DFT results

Q: What does r2SCAN-L give for delafossite CuAlO2 (R-3m, #166) (+1.5% biaxial strain in the (10-10) plane, other dimensions held)?
A: The computed VBM–CBM gap is 1.9 eV.

Experiment gives Cu (phase not stated) a band gap of 0 eV (a metal, no gap).
Task: estimate the SCAN result for hcp Cu.
Answer: computed VBM–CBM gap 0.0 eV

Task: estimate the HISS+SOC result for Ca2Se3 (I41md, #109).
Answer: computed VBM–CBM gap 1.3 eV

Q: What does TM give for AlYPd2 (P4/mmm, #123) (on the lattice of MgYPd2)?
A: The computed VBM–CBM gap is 0.0 eV.

Q: What does DFT (LDA) give for HfCoNiGa (Imm2, #44)?
A: The computed VBM–CBM gap is 0.0 eV.

Q: What does r2SCAN+rVV10 give for Zr3IrAu2Zn3 (P-62m, #189) (on the lattice of Zr3IrNi2Zn3)?
A: The computed VBM–CBM gap is 0.0 eV.

Q: What does SCAN0 give for Al5P3As2 (R3m, #160) (+2.4% biaxial strain in the (0001) plane)?
A: The computed VBM–CBM gap is 2.9 eV.

Q: What does QSGW give for rhombohedral KNbO3 (R3m, #160) (-1% biaxial strain in the (11-20) plane)?
A: The computed VBM–CBM gap is 4.5 eV.

Task: estimate the hybrid DFT (HSE06) result for MgB2GeO6 (R-3).
Answer: computed VBM–CBM gap 6.6 eV

Q: What does r2SCAN+D4 give for Sb4Se4BrCl3 (P3m1, #156) (-3.6% uniaxial strain along [1-100], other dimensions held)?
A: The computed VBM–CBM gap is 1.1 eV.

Q: What does hybrid DFT (HSE06) give for Ta2PtGa3 (R-3m)?
A: The computed VBM–CBM gap is 0.0 eV.

In the lab, unstrained MgSe (zinc blende, F-43m) shows a band gap of 4.05 eV (300 K).
Q: What does PBE0-1/3 give for rock-salt MgSe (Fm-3m) (-2.25% uniaxial strain along [111])?
A: The computed VBM–CBM gap is 3.8 eV.

In experiments on PbO2 (β, P42/mnm), the optical gap is 1.7 eV.
Q: What does r2SCAN+rVV10 give for PbO2 (I4/m)?
A: The computed VBM–CBM gap is 0.8 eV.

Q: What does HISS give for Sr2ZnCd3Ga2Si2 (C2, #5)?
A: The computed VBM–CBM gap is 0.0 eV.

Q: What does GW (G₀W₀@HSE06) give for BaGe2Br6 (C2/m) (on the lattice of PbGe2Br6)?
A: The computed VBM–CBM gap is 4.0 eV.

Q: What does DD-RSH-CAM give for B3As2Sb (I-4m2, #119) (+2% biaxial strain in the (001) plane, other dimensions held)?
A: The computed VBM–CBM gap is 1.3 eV.